Calculated properties

WC run on rhombohedral HfVCSi (space group #160), P = 20 GPa (remark: doubtful: the smearing may have much effect on the result) finished: electronic DOS in a window of about ±0.2 eV centered on the Fermi energy = 0.737 states/eV per atom, ⟨vF⟩ = 2.726 10⁵ m/s, largest local magnetic moment (spin contribution) = 0.000 Bohr magnetons
TPSS run on rhombohedral TiHfCN (space group #160) finished: electronic DOS in a window of about ±0.2 eV centered on the Fermi energy = 0.289 states/eV per atom, ⟨vF⟩ = 6.750 10⁵ m/s
r2SCAN run on hexagonal AlCu (space group #194), constrained to the SnCu lattice finished: electronic DOS in a window of about ±0.2 eV centered on the Fermi energy = 0.504 states/eV per atom, ⟨vF⟩ = 9.154 10⁵ m/s
PBE run on cubic NdFeO3 (space group #221), P = 10 GPa (remark: not the ground state) finished: electronic DOS in a window of about ±0.2 eV centered on the Fermi energy = 2.261 states/eV per atom, spin polarisation near the Fermi level = 43.96 %, largest local magnetic moment (spin contribution) = 3.038 Bohr magnetons [measured: NdFeO3 (Pnma) at ambient pressure: ordered moment = 4.57 μB (for Fe, 43 K)]
TPSS run on trigonal Ge2PbC3 (space group #156), -2.25% strain applied along the [0001] axis finished: electronic DOS in a window of about ±0.2 eV centered on the Fermi energy = 0.133 states/eV per atom
PBE run on Cu2TlSe2 (space group I4/mmm) finished: electronic DOS in a window of about ±0.2 eV centered on the Fermi energy = 0.490 states/eV per atom
r2SCAN run on rhombohedral TaAsCl (space group #160) finished: electronic DOS in a window of about ±0.2 eV centered on the Fermi energy = 0.472 states/eV per atom, ⟨vF⟩ = 4.071 10⁵ m/s
revPBE+U run on rhombohedral CuInO2 (space group #160) finished: electronic DOS in a window of about ±0.2 eV centered on the Fermi energy = 0.273 states/eV per atom, ⟨vF⟩ = 1.784 10⁵ m/s
PW91 run on trigonal VFeC (space group #156) finished: electronic DOS in a window of about ±0.2 eV centered on the Fermi energy = 0.907 states/eV per atom, ⟨vF⟩ = 2.331 10⁵ m/s, spin polarisation near the Fermi level = 19.84 %, largest local magnetic moment (spin contribution) = 1.084 Bohr magnetons
WC run on monoclinic HfNb3Si3Ge (space group #6), +1% strain applied along the [010] axis finished: electronic DOS in a window of about ±0.2 eV centered on the Fermi energy = 0.577 states/eV per atom
optB88-vdW run on hexagonal ZrReS2Te2 (space group #187), constrained to the MoReS2Te2 lattice finished: electronic DOS in a window of about ±0.2 eV centered on the Fermi energy = 0.947 states/eV per atom
LDA run on rhombohedral WC (space group #160) finished: electronic DOS in a window of about ±0.2 eV centered on the Fermi energy = 0.427 states/eV per atom, ⟨vF⟩ = 4.438 10⁵ m/s
LDA run on fluorite-type CoSi2 (space group #225), +3% strain along [111], no Poisson relaxation finished: electronic DOS in a window of about ±0.2 eV centered on the Fermi energy = 0.350 states/eV per atom, ⟨vF⟩ = 7.310 10⁵ m/s, E_strain = 10.48 meV/atom, uniaxial stress σ (positive in tension) = 8.890 GPa
PBEsol run on hexagonal ScRuP (space group #189) (remark: doubtful) finished: electronic DOS in a window of about ±0.2 eV centered on the Fermi energy = 0.321 states/eV per atom
r2SCAN run on tetragonal W7Re (space group #115) (remark: doubtful) finished: electronic DOS in a window of about ±0.2 eV centered on the Fermi energy = 0.461 states/eV per atom
r2SCAN run on rhombohedral NbMo3 (space group #166) finished: electronic DOS in a window of about ±0.2 eV centered on the Fermi energy = 0.449 states/eV per atom, ⟨vF⟩ = 7.912 10⁵ m/s